1. step in which adsorbed CH2CHO and adsorbed O react to give adsorbed CHCHO and adsorbed OH on Mo(321): harmonic transition-state theory on optB88-vdW//rev-vdW-DF2 (remark: the same calculation in rev-vdW-DF2 missed its lab check on barriers) base-10 logarithm of the per-site forward rate constant in s⁻¹ at 200 °C and unit coverages -1.0, base-10 logarithm of the per-site forward rate constant in s⁻¹ at 300 °C and unit coverages 1.5, base-10 logarithm of the per-site forward rate constant in s⁻¹ at 400 °C and unit coverages 3.2, lg(k_rev/s⁻¹) at 300 °C, site-normalised, unit coverages 3.6
2. a Ga dangling bond (backed by two As and one O) near the interface of Al2O3 on cation-terminated In0.5Ga0.5As(001), 0.5 Å into the In0.5Ga0.5As from interface 2, the lower cation-terminated (001) face of In0.5Ga0.5As against Al2O3, total charge 0, reaction: Ga• + HCl → Ga-Cl + H: HSE06 hybrid DFT (remark: one path at one site in one model; the dangling bond's spin starts on another atom; the released atom ends up bonded, not free; not checked against measurements) ΔE‡ (forward) 0.13 eV
3. EtSH adsorbed on bare wurtzite ZnO(10-10), not dissociated, surface concentration 0.75E14 cm-2: rev-vdW-DF2//r2SCAN+rVV10 (remark: not checked against measurements; at best metastable, as a reacted form is lower in r2SCAN+rVV10) Ead (negative values indicate attraction to the surface) -1.09 eV
4. single Sb atom on unsupported 1H-phase WS2 monolayer with a W vacancy and three of the S atoms bonded to it also missing, cut from the upper face: rev-vdW-DF2 on r2SCAN+rVV10 geometries (remark: the same calculation in r2SCAN+rVV10 missed its lab check) adsorption energy at the most stable site, relative to the isolated atom (positive = bound) 2.70 eV, energy of the transition state for crossing the sheet, with the free atom as zero -1.30 eV, ΔE_min (ref. adatom on pristine sheet) -2.41 eV, energy at the through-sheet saddle point with respect to an adatom on the defect-free sheet -1.01 eV